DFT results

Formula, Symmetry, Method, Energy of formation [eV/atom]
CoNiBe2, I4/mmm, r2SCAN, -0.35
Sn2Ra, #164, r2SCAN, -0.61